DFT results

Formula & System & Functional & Remark & Binding energy (positive if bound) relative to interstitial H 4.9 Å into the 4H-SiC (Fermi level at the VBM of 4H-SiC) [eV] & Binding energy (positive if bound) relative to interstitial H 4.9 Å into the 4H-SiC (Fermi level at mid-gap of 4H-SiC) [eV] & Binding energy (positive if bound) relative to interstitial H 4.9 Å into the 4H-SiC (Fermi level at the CBM of 4H-SiC) [eV] \\
\hline
P on Si's site with added H near the interface of nitrided SiO2 on the polar faces of 4H-SiC & 0.7 Å into the 4H-SiC from interface 1, the Si face, (0001), of 4H-SiC against nitrided SiO2 & HSE & one site in one model; not checked against measurements & 1.56 & 2.63 & 3.06 \\